With r2SCAN+rVV10, we obtain for a-ZrO₀.₈N₀.₈ (remark: a learned potential made the glass; this method failed its lab check; its conductivities tend to be low) a κ_AF(100 K) of 0.487 W m-1 K-1, a κ_AF(150 K) of 0.688 W m-1 K-1, a κ_AF(200 K) of 0.830 W m-1 K-1, a κ_AF(250 K) of 0.929 W m-1 K-1, a κ_AF(400 K) of 1.08 W m-1 K-1 and a κ_AF(500 K) of 1.13 W m-1 K-1.